DFT results

At the Boltzmann equation in the hybrid HSE06 level, tetragonal NdZnAsO (space group P4/nmm, no. 129) shows a coherence (tunnelling) conductivity normalised to total κL at 300 K (HSE06 + BTE) of 1.96 %, a ratio of largest to smallest principal lattice thermal conductivity at 300 K from the phonon Boltzmann equation at the HSE06 level of 2.76, a lattice thermal conductivity along the least conductive direction at 300 K (BTE, HSE06) of 2.86 W/mK, a HSE06 mean relative line width of the phonon modes at 300 K from the Peierls-Boltzmann equation of 1.73 % and an average lattice thermal conductivity at 300 K (HSE06) of 6.2 W/mK.

According to Boltzmann equation in the hybrid HSE06, cubic lanthanum stannate (space group Fd-3m, no. 227) has a coherence (tunnelling) conductivity normalised to total κL at 300 K (HSE06 + BTE) of 6.98 %, a ratio of largest to smallest principal lattice thermal conductivity at 300 K from the phonon Boltzmann equation at the HSE06 level of 1.00, a lattice thermal conductivity along the least conductive direction at 300 K (BTE, HSE06) of 6.46 W/mK, a HSE06 mean relative line width of the phonon modes at 300 K from the Peierls-Boltzmann equation of 2.34 % and an average lattice thermal conductivity at 300 K (HSE06) of 6.46 W/mK.

According to Boltzmann equation in the hybrid HSE06, rhombohedral SrHf(BO3)2 (space group R-3, no. 148) has a coherence (tunnelling) conductivity normalised to total κL at 300 K (HSE06 + BTE) of 4.50 %, a ratio of largest to smallest principal lattice thermal conductivity at 300 K from the phonon Boltzmann equation at the HSE06 level of 1.57, a lattice thermal conductivity along the least conductive direction at 300 K (BTE, HSE06) of 3.59 W/mK, a HSE06 mean relative line width of the phonon modes at 300 K from the Peierls-Boltzmann equation of 1.99 %, a mean phonon thermal conductivity at 300 K from Boltzmann transport with the HSE06 hybrid functional of 4.96 W/mK and an average lattice thermal conductivity at 300 K for a grain size of 20 nm (HSE06) of 2.41 W/mK.

At the Boltzmann equation in the hybrid HSE06 level, AlMoO3 (space group P21/m) shows a coherence (tunnelling) conductivity normalised to total κL at 300 K (HSE06 + BTE) of 1.09 % and a mean relative phonon linewidth at 300 K (HSE06) of 0.9 %.

At the Boltzmann equation in the hybrid HSE06 level, FeNbO4 (space group C2/m) shows a coherence (tunnelling) conductivity normalised to total κL at 300 K (HSE06 + BTE) of 6.29 % and a HSE06 mean relative line width of the phonon modes at 300 K from the Peierls-Boltzmann equation of 2.44 %.

According to Boltzmann equation in the hybrid HSE06, tetragonal Zn5In2S8 (space group I-4m2, no. 119) has a coherence (tunnelling) conductivity normalised to total κL at 300 K (HSE06 + BTE) of 1.79 %, a ratio of largest to smallest principal lattice thermal conductivity at 300 K from the phonon Boltzmann equation at the HSE06 level of 1.07, a lattice thermal conductivity along the least conductive direction at 300 K (BTE, HSE06) of 9.82 W/mK, a HSE06 mean relative line width of the phonon modes at 300 K from the Peierls-Boltzmann equation of 1.55 % and an average lattice thermal conductivity at 300 K (HSE06) of 10.1 W/mK.

According to Boltzmann equation in the hybrid HSE06, orthorhombic HfSnO4 (space group Cmmm, no. 65) has a coherence (tunnelling) conductivity normalised to total κL at 300 K (HSE06 + BTE) of 1.08 %, a κL,max/κL,min (HSE06, 300 K) of 1.88, a lowest principal lattice thermal conductivity κ_lat at T = 300 K with the HSE06 hybrid functional of 25.55 W/mK, a mean relative phonon linewidth at 300 K (HSE06) of 1.0 % and a mean phonon thermal conductivity at 300 K from Boltzmann transport with the HSE06 hybrid functional of 33.86 W/mK.

At the Boltzmann equation in the hybrid HSE06 level, hexagonal Y2CTe (space group P63/mmc, no. 194) shows a coherence (tunnelling) conductivity normalised to total κL at 300 K (HSE06 + BTE) of 3.49 % and a HSE06 mean relative line width of the phonon modes at 300 K from the Peierls-Boltzmann equation of 2.43 %.